DFT results

Compound; Case; Method; Remark; ¹⁷O C_Q [MHz]
InGaZnO4 (amorphous, low density, 5.24 g/cm³); O atom (bonded to 3 In and 1 Zn at 2.06 to 2.27 Å), defect-free, melt-quenched sample 5; r²SCAN with semicore states; "such values missed their lab check; a learned potential made the glass"; 3.70